DFT results

[r2SCAN meta-GGA] a regular C-C bond with added H and OH near the interface of SiO2 on the polar faces of 4H-SiC (model 4), 1.1 Å into the 4H-SiC from interface 1, the Si face, (0001), of 4H-SiC against SiO2 (remark: one site in one model; a lower structure may be missing; the passivant doesn't stay bonded at the defect; the defect moves or rebonds away from this site; its depth differs with its charge; not checked against measurements): binding energy (positive if bound) relative to a free H atom and a free OH radical (charge -1 before and after) = 5.37 eV